First-principles data

compound; space group; theory; remark; energy of mixing ΔE_mix (reference states: Al2NAs and In2NAs, both in space group P3m1) [meV per atom]
AlIn3N2As2; P3m1, no. 156; RPBE; doubtful: it includes the strain energy of another functional's geometry; 102.2
AlInNAs; P3m1, no. 156; LAK; doubtful: it includes the strain energy of another functional's geometry; -122.0